DFT results

Q: What does HSE06 + Boltzmann transport with a constant relaxation time give for Mg2Ga intermetallic [No. 190] (r2SCAN structure) (remark: the same calculation in r2SCAN missed its lab check on Hall coefficients for a constant mean free path)?
A: The ordinary low-field Hall coefficient R_H for B ∥ a at 295 K (negative for electrons) is 2.17 ×10⁻¹⁰ m³/C, the weak-field ordinary Hall constant at 295 K for a c-axis field (positive if hole-like) is 5.71 ×10⁻¹⁰ m³/C and the directionally averaged low-field Hall coefficient R_0 at T = 295 K is 3.35 ×10⁻¹⁰ m³/C.

Q: What does binary-encounter-Bethe (BEB) theory on Hartree-Fock orbitals with an ωB97M-V threshold give for gaseous Sc(vinyl)Cl2 (name: dichloro(vinyl)scandium) (remark: not checked against measurements; Hartree-Fock's electronic state may differ from DFT's)?
A: The total ionization cross section at an incident electron energy of 100 eV is 13.6 Å², the total ionization cross section at an incident electron energy of 200 eV is 10.6 Å², the total ionization cross section at an incident electron energy of 500 eV is 6.17 Å² and the total ionization cross section at an incident electron energy of 1000 eV is 3.73 Å².

Task: estimate the HSE06 on r2SCAN geometries result for a Zn atom (bonded to 4 O; 3.28 Å from the defect) at an O vacancy (charge 0; the missing O was bonded to 1 Ga and 3 Zn; nearest metals Ga at 1.6 Å, Zn at 1.6 Å, Zn at 1.9 Å, Zn at 2.5 Å and Zn at 3.3 Å) in amorphous In-Ga-Zn oxide (In:Ga:Zn = 1:3:6) (remark: such values missed their lab check; a learned potential made the glass).
Answer: C_Q(⁶⁷Zn) -14.4 MHz

Q: What does DFT (r2SCAN) give for an O atom (bonded to 3 Ga; 2.78 Å from the defect) at an O vacancy holding one H (charge +1; as H on metal; the missing O was bonded to 2 Ga and 1 Zn; nearest metals Ga at 2.0 Å, Ga at 2.0 Å, Zn at 2.9 Å, Ga at 3.2 Å and Ga at 3.3 Å) in amorphous In-Ga-Zn oxide (In:Ga:Zn = 1:3:2) (remark: not checked against measurements; a learned potential made the glass; without the cell's charged background, about 0.2 eV higher per unit of positive charge; with the core hole its sign may differ)?
A: The initial-state chemical shift of the O 1s binding energy from its mean in the defect-free film is 0.81 eV and the initial-state ΔBE(O 1s) vs. the same atom without the defect is 0.27 eV.

Task: estimate the rev-vdW-DF2 result for a single Sn dopant replacing a host atom 3.7 Å under the Rh(100) surface (remark: this method missed its lab check on pure metals).
Answer: formation energy of substitutional Sn on the Rh site (relative to bulk solid α-Sn and Rh) -0.46 eV

Q: What does r2SCAN+rVV10 give for a free-standing (011) film of 8 cation layers cut from polar orthorhombic (Pca21) HfO2 (polar axis c, with 3 × (O replaced by 2 F) on each face per 37 Å² cell) (remark: not checked against measurements)?
A: The average bond length d_avg of O coordinated to 3 metal atoms at the surface with positive polarization charge is 2.09 Å and the mean Bader partial charge on oxygen atoms bridging 3 cations at the face toward which the polarization points is -1.29 e.

Task: estimate the TASK result for a-Al2O3/a-In3GaZn2O8 interface with a nearby oxygen vacancy (0.6 Å into the amorphous In3GaZn2O8 from interface 2, at a site bonded to 1 Al + 1 Ga + 1 In) (remark: one site in one model; not converged with the cell's size; a lower structure may be missing; the same calculation in HSE06 missed its lab check).
Answer: effective Hubbard correlation energy U of the defect at charge +1 -1.25 eV

Q: What does B2GP-PLYP-D3(BJ)//ωB97X-D3(BJ) give for the removal of one bromine atom from an isolated NbOBr molecule to leave NbO (remark: not checked against measurements)?
A: The energy required to break the bond at T = 0 K is 3.93 eV.